First-principles data

Formula & Symmetry & measured & Theory & Result \\
\hline
KTlBi₂S₄ & Imma, no. 74 & - & HSE06 & theoretical lowest direct bandgap 0.59 eV \\
ordered Cs₀.₅K₀.₅I & Fm3̄m, no. 225 & - & HSE06 & theoretical lowest direct bandgap 4.82 eV \\
Ti₂O₃S & C2/m, no. 12 & - & HSE06 & theoretical lowest direct bandgap 1.57 eV \\
TeIBr & P2₁/c, no. 14 & - & optB86b-vdW & theoretical lowest direct bandgap 0.57 eV \\
Zn(BrO3)2 & P3 & - & HSE06 & theoretical lowest direct bandgap 5.40 eV \\
Zn₂SiO₄ & I4̄2d, no. 122 & Zn2SiO4 (willemite, R-3): band gap 5.4 eV & HSE06 & theoretical lowest direct bandgap 4.81 eV \\
Sr₃SnS & Pnma, no. 62 & - & r2SCAN+rVV10 & theoretical lowest direct bandgap 1.05 eV \\
Be7SiN6 & P31m & - & r2SCAN & theoretical lowest direct bandgap 5.41 eV \\
BaPbW₂O₈ & I4̄, no. 82 & - & r2SCAN & theoretical lowest direct bandgap 4.40 eV \\
RbVTeO₆ & P4₁, no. 76 & - & r2SCAN & theoretical lowest direct bandgap 2.14 eV \\
LuZnAsO & R3̄m, no. 166 & - & HSE06 & theoretical lowest direct bandgap 1.19 eV \\
Cs₂BiReO₆ & R3, no. 146 & - & HSE06 & theoretical lowest direct bandgap 3.89 eV \\
YAgTe₂ & P4̄2₁m, no. 113 & - & HSE06 & theoretical lowest direct bandgap 1.49 eV \\
Ca2AsH & Cmcm & - & HSE06 & theoretical lowest direct bandgap 2.04 eV; mass density 3.05 g cm⁻³; E_hull (compound itself excluded from the hull) 0 meV per atom \\
MgBeBr4 & Cmcm & - & HSE06 & theoretical lowest direct bandgap 4.36 eV \\
pyrochlore Lu₂Ti₂O₇ & Fd3̄m, no. 227 & - & HSE06 & theoretical lowest direct bandgap 4.36 eV \\